| Compound | Symmetry | Case | Theory | Remark | Result |
|---|---|---|---|---|---|
| low-density amorphous InGaZnO$_{4}$ (5.24 g/cm³) | - | O atom (bonded to 2 In, 1 Ga and 1 Zn; 2.59 Å from the defect) at an O vacancy holding two H (charge 0; as two H on metals; the missing O was bonded to 2 In and 2 Zn; nearest metals In at 1.9 Å, In at 2.2 Å, Zn at 2.3 Å, Zn at 2.3 Å and Ga at 3.4 Å) | LAK on r2SCAN geometries | such values missed their lab check; a learned potential made the glass | ¹⁷O C_Q 2.08 MHz |
| the aqueous cleavage of the Si-O bond of Si(OSiH3)2(CH3)-OSiH3 (a cluster model of a low-k organosilicate) by two HF | - | 3 further explicit waters, etchant at 1 mol/L, its parts already together, direct path with no adduct | PBE0-D3(BJ)/SMD//B3LYP-D4 | this method missed its lab check | reactant-complex free energy at 25 °C, referenced to the free reactants 31.5 kJ/mol; free-energy barrier from the separated reactants at 25 °C for forming Si–F and breaking Si–O with 5 H transfers 79.5 kJ/mol; ΔG(separated reactants → product complex) at 25 °C 31.5 kJ/mol |
| ZB InP | - | substitutional oxygen impurity at the phosphorus site (OP), charge 0, spin 1/2, about Td symmetry, nucleus: P with 4 In at 2.56 Å, 7.23 Å from the atom with the most spin, mean of 12 alike, the lower in isotropic coupling's size of 2 such | r2SCAN on HSE06 geometries | - | Voronoi spin population of the atom 0.001 electrons |
| monoclinic ordered Hf$_{0.5}$Zr$_{0.5}$O$_{2}$ | Pc | substitutional aluminum impurity at the zirconium site neighboring a hydrogen interstitial defect (Al$_{\mathrm{Zr}}$–H$_{\mathrm{i}}$), polar orthorhombic phase, Hf and Zr in alternate (001) planes, charge -2, C1 symmetry, local vibrational mode: the highest of 3 | HSE06 at r2SCAN's lattice | - | harmonic vibrational frequency (96-site supercell, single k-point) 1485 cm-1 |
| clean Si(001)-(2×1) with one subsurface Ge atom just below the reaction site | - | reaction SiH3CH3(g) → SiH2CH3* + H* (dissociative adsorption) at the two atoms of one dimer (bare Si and bare Si), 2.36 nm² surface cell | transition-state theory on r2SCAN+rVV10 | this method missed its lab check on barriers | log10 k (s⁻¹) for barrier crossing from the adsorbed state, 800 °C 10.9; log10 k (s⁻¹) for barrier crossing from the adsorbed state, 1000 °C 11.1 |
| displacement of 4 H$_{2}$O from aqueous [Co(C$_{6}$H$_{4}$O$_{2}$)(H$_{2}$O)$_{4}$] by C$_{6}$H$_{4}$O$_{2}$²⁻ to form [Co(C$_{6}$H$_{4}$O$_{2}$)$_{2}$]²⁻ | - | ligand, in any protonation state: catecholate | PBE0-D3(BJ)/SMD//B3LYP-D4 with 12 explicit outer waters | the same calculation in ωB97M-V/SMD missed its lab check; the method's mean absolute error on like measurements is 2.2 log units | log10 of the stability constant at 25 °C 6.5 |
| bare Ru(0001) | - | AlCl3 adsorbed on a full inhibitor layer of (dimethylamino)trimethylsilane (bound by SiMe3(NMe2) → SiC5H14N* + ½ H2; 1.9 per nm²), less one molecule per cell,, 1.57 nm² cell | transition-state theory on rev-vdW-DF2//r2SCAN+rVV10 | not checked against measurements; with estimated vibrations | Arrhenius E$_{des}$ for intact molecular desorption at 250 °C 2.54 eV; lg(k$_{des}$/s⁻¹), molecular desorption, T = 150 °C -13.2; lg(k$_{des}$/s⁻¹), molecular desorption, T = 250 °C -7.4; lg(k$_{des}$/s⁻¹), molecular desorption, T = 350 °C -3.5 |
| gaseous Mo(NtBu)Br2 | - | name: dibromo(tert-butylimido)molybdenum | ωB97M-V//ωB97X-D3(BJ) | not checked against measurements | IE_v 8.18 eV; adiabatic ionization energy 7.90 eV; vertical electron affinity 1.57 eV |